Calculated properties

According to r2SCAN+U shifted to the HSE06 gap, BeNiGe2O6 (C2/c) has a n(589 nm) at 13° from the a axis of 1.80, an index of refraction at 589 nm for light polarized 35° from the c-axis of 1.81 and a refractive index nb at 589 nm of 1.83.
According to r²SCAN, Ba5(O2)(PO4)3 (P63/m) has a ΔE to next VB (same spin) of 0.39 eV.
According to r²SCAN, Na3BiO4 (P2/c, monoclinic) has an electron effective mass at 6° from the normal to the ab plane of 0.40 m₀, an electron m* (∥ b) of 0.43 m₀ and an electron effective mass at 6° from the a axis of 0.50 m₀.
At the r²SCAN level, Ag3Au12Sn (P4/mmm) shows an EFG Vzz (Sn) of 2.72 ×10²¹ V/m² and a Sn quadrupolar asymmetry parameter ηQ of 0.00.
At the r2SCAN+rVV10 level, C8H18N2NiO6 (P21, monoclinic) shows a shortest H–O bond length of 0.98 angstrom, a shortest N–H bond length of 1.02 angstrom, a shortest H–C bond length of 1.09 angstrom, a shortest C–O bond length of 1.25 angstrom and a shortest Ni–O bond length of 2.05 angstrom.
At the r²SCAN level, LaSc5In4 (P4/mmm, tetragonal) shows an average partial charge on lanthanum by Bader partitioning of -0.29 e, an average partial charge on scandium by Bader partitioning of 1.15 e and an average partial charge on indium by Bader partitioning of -1.36 e.
At the r²SCAN level, Mg3Cu8Ag (P3m1, trigonal) shows a R at λ = 450 nm of 67 %, a R at λ = 550 nm of 72 %, a R at λ = 633 nm of 80 % and a R at λ = 650 nm of 82 %.
At the r2SCAN+rVV10 level, La6Ge2SbTe3 (C2/m, monoclinic) shows a density of states at the Fermi level with spin-orbit coupling of 0.23 per eV per atom.
According to r2SCAN+rVV10 shifted to the HSE06 gap, C5H7Cl3N2O (P21/c, monoclinic) has a refractive index n (λ → ∞) of 1.77, an optical permittivity ε_opt of 3.14, a real part of the complex refractive index at 589 nm of 1.83, a birefringence Δn at long wavelengths of 0.353, a birefringence at a wavelength of 589 nm of 0.418 and an Abbe number (νd) of 17.
According to r²SCAN, YSc2CBi (P4/mmm) has an EFG Vzz (C) of 0.19 ×10²¹ V/m², a C quadrupolar asymmetry parameter ηQ of 0.00, an EFG Vzz (Bi) of 22.3 ×10²¹ V/m², a Bi quadrupolar asymmetry parameter ηQ of 0.00, a Bi quadrupolar coupling constant CQ (absolute value) of 228 MHz and a highest ν_NQR(Bi) of 38.0 MHz.
According to r2SCAN+U, CaAg2PuCl8 (P2/m, monoclinic) has an absolute local spin moment on Pu including SOC of 3.85 μ_B.
At the r2SCAN+rVV10 level, Y6WBi2 (P-62m, hexagonal) (remark: metallic, and in good metals electrons carry most of the heat) shows a ratio of bulk to shear moduli (K/G) of 1.61, a longitudinal speed of sound of 3.91 km/s, a transverse wave speed cT of 2.28 km/s, a mean sound speed of 2.53 km/s, a Debye temperature θD of 246 K and a minimal lattice thermal conductivity (k_min) of 0.50 W/(m K).